Simulation summary

When trigonal V$_{2}$Zr$_{4}$CN$_{5}$ in P3m1 is calculated with PET-OMAD-S (machine-learned potential), the V/N is 10.7 Å³/atom.
When trigonal Ca$_{2}$BaP$_{2}$ in P-3m1 (uniaxially strained by -1.5% along [11-20]) is calculated with HSE06, the V/N is 30.7 Å³/atom.
When tetragonal Ga$_{2}$In$_{2}$Ba in I4/mmm (under an applied pressure of 4 GPa) is calculated with MS1, the V/N is 24.0 Å³/atom.
When Ta2GaC MAX phase in P63/mmc (-1.2% biaxial strain in the (0001) plane) is calculated with r²SCAN, the V/N is 14.0 Å³/atom.
We ran PBEsol on tetragonal AlTa$_{8}$ in I4/mmm (under biaxial strain of +1% in the (001) plane) and found that its V/N is 17.6 Å³/atom.
We ran r2SCAN+D3(BJ)-ATM+SOC on trigonal Al$_{2}$NbTi$_{3}$C$_{2}$ in P3m1 and found that its V/N is 13.9 Å³/atom.
When triclinic B$_{6}$N$_{2}$P$_{2}$SbAs in P1 is calculated with PBEsol, the V/N is 11.8 Å³/atom.
When hexagonal PbIr$_{2}$Ge in P-6m2 is calculated with SevenNet-0 (machine-learned potential), the V/N is 18.8 Å³/atom.